First-principles data

| Formula | Space group | Theory | Remark | Result | observed |
|---|---|---|---|---|---|
| rhombohedral Cd3PbSe4 | R3m | SevenNet-0 (machine-learned potential) | - | Hill shear modulus 8.80 GPa; isotropic Young's modulus in the Voigt–Reuss–Hill (VRH) scheme 24.52 GPa; second-order elastic constant C11 52.22 GPa; second-order elastic constant C12 31.61 GPa; second-order elastic constant C13 28.99 GPa; second-order elastic constant C33 62.93 GPa | - |
| In6P5As | P-4m2 | PET-OMAD-S (machine-learned potential) | - | Hill shear modulus 30.36 GPa; isotropic Young's modulus in the Voigt–Reuss–Hill (VRH) scheme 78.46 GPa; second-order elastic constant C11 110.4 GPa; second-order elastic constant C12 29.06 GPa; second-order elastic constant C13 49.81 GPa; second-order elastic constant C33 87.99 GPa | - |
| orthorhombic TaNbMn | Ima2 | MACE-MPA-0 (machine-learned potential) | - | Hill shear modulus 50.13 GPa; isotropic Young's modulus in the Voigt–Reuss–Hill (VRH) scheme 139.5 GPa; highest zone-center phonon frequency of the computed cell 254.4 cm^-1; ΔE_mix vs. I4/mcm Nb2Mn and I4/mcm Ta2Mn 2.415 meV atom⁻¹; Hill-averaged Poisson ratio 0.391; longitudinal wave velocity of the polycrystalline aggregate 4.992 km s⁻¹ | - |
| Rb2HgSe | Fm-3m | SevenNet-0 (machine-learned potential) | - | Hill shear modulus 6.86 GPa; isotropic Young's modulus in the Voigt–Reuss–Hill (VRH) scheme 18.17 GPa; second-order elastic constant C11 23.15 GPa; second-order elastic constant C12 14.15 GPa; second-order elastic constant C44 9.10 GPa; Hill-averaged Poisson ratio 0.323 | - |
| monoclinic Pb2WO5 | C2/c | MACE-MPA-0 (machine-learned potential) | - | Hill shear modulus 27.13 GPa; isotropic Young's modulus in the Voigt–Reuss–Hill (VRH) scheme 72.65 GPa; highest zone-center phonon frequency of the computed cell 862.8 cm^-1; Hill-averaged Poisson ratio 0.339; longitudinal wave velocity of the polycrystalline aggregate 3.558 km s⁻¹; isotropic aggregate V_S 1.756 km s⁻¹ | - |
| monoclinic Na2MgZnSTe2 | Cm | PET-OMAD-S (machine-learned potential) | - | Hill shear modulus 9.45 GPa; isotropic Young's modulus in the Voigt–Reuss–Hill (VRH) scheme 24.96 GPa; Hill-averaged Poisson ratio 0.321; longitudinal wave velocity of the polycrystalline aggregate 3.082 km s⁻¹; isotropic aggregate V_S 1.584 km s⁻¹; Debye temperature from elastic constants 176.8 K | - |
| TaTi3C2N2 | P3m1 | PET-OMAD-S (machine-learned potential) | - | Hill shear modulus 153.5 GPa; isotropic Young's modulus in the Voigt–Reuss–Hill (VRH) scheme 384.8 GPa; second-order elastic constant C11 450.2 GPa; second-order elastic constant C12 106.5 GPa; second-order elastic constant C13 172.0 GPa; second-order elastic constant C33 578.3 GPa | - |
| tetragonal SrInAlTe4 | P4/nbm | PET-MAD-S 1.6 (machine-learned potential) | - | Hill shear modulus 14.61 GPa; isotropic Young's modulus in the Voigt–Reuss–Hill (VRH) scheme 36.71 GPa; second-order elastic constant C11 38.84 GPa; second-order elastic constant C12 18.94 GPa; second-order elastic constant C13 13.31 GPa; second-order elastic constant C33 59.01 GPa | - |
| tetragonal CaCo2BP | I4mm | PET-OMat-S (machine-learned potential) | - | Hill shear modulus 66.54 GPa; isotropic Young's modulus in the Voigt–Reuss–Hill (VRH) scheme 161.3 GPa; second-order elastic constant C11 234.1 GPa; second-order elastic constant C12 74.62 GPa; second-order elastic constant C13 52.61 GPa; second-order elastic constant C33 97.84 GPa | - |
| Li3Rh6Si2Ge | Immm | PET-MAD-S 1.6 (machine-learned potential) | - | Hill shear modulus 107.9 GPa; isotropic Young's modulus in the Voigt–Reuss–Hill (VRH) scheme 269.4 GPa; highest zone-center phonon frequency of the computed cell 504.3 cm^-1; ΔE_mix vs. Fm-3m LiRh2Ge and Fm-3m LiRh2Si 1.961 meV atom⁻¹; Hill-averaged Poisson ratio 0.248; longitudinal wave velocity of the polycrystalline aggregate 6.050 km s⁻¹ | - |
| trigonal Cd3Zn3Se5Te | P3m1 | Stillinger-Weber (force field) | - | Hill shear modulus 29.14 GPa; isotropic Young's modulus in the Voigt–Reuss–Hill (VRH) scheme 75.30 GPa; second-order elastic constant C11 109.4 GPa; second-order elastic constant C12 44.03 GPa; second-order elastic constant C13 35.48 GPa; second-order elastic constant C33 96.65 GPa | - |
| tetragonal CaCdGa3 | I-4m2 | PET-MAD-S 1.6 (machine-learned potential) | - | Hill shear modulus 28.55 GPa; isotropic Young's modulus in the Voigt–Reuss–Hill (VRH) scheme 73.02 GPa; second-order elastic constant C11 90.67 GPa; second-order elastic constant C12 33.03 GPa; second-order elastic constant C13 34.20 GPa; second-order elastic constant C33 113.8 GPa | - |
| tetragonal NaAlSnS4 | I-4 | PBEsol | - | Hill shear modulus 10.30 GPa; isotropic Young's modulus in the Voigt–Reuss–Hill (VRH) scheme 26.58 GPa; second-order elastic constant C11 44.59 GPa; second-order elastic constant C12 11.24 GPa; second-order elastic constant C13 16.85 GPa | - |
| monoclinic CaOCl | C2/m | MACE-MPA-0+D3(BJ) (machine-learned potential) | - | Hill shear modulus 20.34 GPa; isotropic Young's modulus in the Voigt–Reuss–Hill (VRH) scheme 51.76 GPa; Hill-averaged Poisson ratio 0.273 | - |
| orthorhombic CdHgZn2S4 | Amm2 | Stillinger-Weber (force field) | - | Hill shear modulus 27.63 GPa; isotropic Young's modulus in the Voigt–Reuss–Hill (VRH) scheme 73.92 GPa; Hill-averaged Poisson ratio 0.338; longitudinal wave velocity of the polycrystalline aggregate 4.595 km s⁻¹; isotropic aggregate V_S 2.275 km s⁻¹; Debye temperature from elastic constants 270.3 K | - |
| ScZr2 | I4/mmm | MACE-MPA-0 (machine-learned potential) | - | Hill shear modulus 29.52 GPa; isotropic Young's modulus in the Voigt–Reuss–Hill (VRH) scheme 76.25 GPa; second-order elastic constant C11 120.9 GPa; second-order elastic constant C12 13.96 GPa; second-order elastic constant C13 49.83 GPa; second-order elastic constant C33 80.11 GPa | - |
| monoclinic TiHfMoSi6 | P2 | MACE-MPA-0 (machine-learned potential) | - | Hill shear modulus 116.7 GPa; isotropic Young's modulus in the Voigt–Reuss–Hill (VRH) scheme 291.3 GPa; Hill-averaged Poisson ratio 0.248; longitudinal wave velocity of the polycrystalline aggregate 7.492 km s⁻¹; isotropic aggregate V_S 4.334 km s⁻¹; Debye temperature from elastic constants 586.2 K | - |
| tetragonal HfZnAl2 | I4/mmm | SevenNet-l3i5 (machine-learned potential) | - | Hill shear modulus 33.45 GPa; isotropic Young's modulus in the Voigt–Reuss–Hill (VRH) scheme 90.21 GPa; second-order elastic constant C11 131.4 GPa; second-order elastic constant C12 116.9 GPa; second-order elastic constant C13 54.43 GPa; second-order elastic constant C33 178.1 GPa | - |
| cubic Sc2TiAl | Fm-3m | r2SCAN | doubtful | Hill shear modulus 40.03 GPa; isotropic Young's modulus in the Voigt–Reuss–Hill (VRH) scheme 101.3 GPa; second-order elastic constant C11 96.76 GPa; second-order elastic constant C12 59.33 GPa; second-order elastic constant C44 66.20 GPa; Hill-averaged Poisson ratio 0.265 | - |
| Y2AgAl7 | P-4m2 | PET-MAD-S 1.6 (machine-learned potential) | - | Hill shear modulus 28.79 GPa; isotropic Young's modulus in the Voigt–Reuss–Hill (VRH) scheme 76.53 GPa; second-order elastic constant C11 107.5 GPa; second-order elastic constant C12 47.17 GPa; second-order elastic constant C13 60.31 GPa; second-order elastic constant C33 128.0 GPa | - |
| rhombohedral Li4CdN2 | R-3m | PET-OMat-S (machine-learned potential) | - | Hill shear modulus 42.65 GPa; isotropic Young's modulus in the Voigt–Reuss–Hill (VRH) scheme 104.2 GPa; second-order elastic constant C11 116.8 GPa; second-order elastic constant C12 24.75 GPa; second-order elastic constant C13 22.23 GPa; second-order elastic constant C33 206.0 GPa | - |
| orthorhombic SiC (silicon carbide) | I2_12_12_1 | PBEsol | - | Hill shear modulus 116.9 GPa; isotropic Young's modulus in the Voigt–Reuss–Hill (VRH) scheme 291.5 GPa; Hill-averaged Poisson ratio 0.247; theoretical Vickers hardness (H_v, empirical model) 17.65 GPa; longitudinal wave velocity of the polycrystalline aggregate 10.64 km s⁻¹; isotropic aggregate V_S 6.172 km s⁻¹ | SiC (hexagonal, P63mc): Knoop hardness 2400 kgf/mm²; SiC (phase not stated): shear modulus 165 GPa, Young's modulus 440 GPa (298 K), Poisson's ratio 0.16 (ceramic, hot-pressed), longitudinal speed of sound 12200 m/s (ceramic, density 3.1 g/cm3, acoustic microscopy pulse echo), transverse speed of sound 7.27 km/s |
| rhombohedral LaZrAs2 | R-3m | MACE-MPA-0 (machine-learned potential) | - | Hill shear modulus 57.23 GPa; isotropic Young's modulus in the Voigt–Reuss–Hill (VRH) scheme 142.2 GPa; second-order elastic constant C11 156.4 GPa; second-order elastic constant C12 43.79 GPa; second-order elastic constant C13 69.03 GPa; second-order elastic constant C33 152.7 GPa | - |
| monoclinic InAl2SbAs2 | Cm | PET-OMat-S (machine-learned potential) | - | Hill shear modulus 30.19 GPa; isotropic Young's modulus in the Voigt–Reuss–Hill (VRH) scheme 76.43 GPa; Hill-averaged Poisson ratio 0.266; theoretical Vickers hardness (H_v, empirical model) 4.559 GPa; longitudinal wave velocity of the polycrystalline aggregate 4.620 km s⁻¹; isotropic aggregate V_S 2.609 km s⁻¹ | - |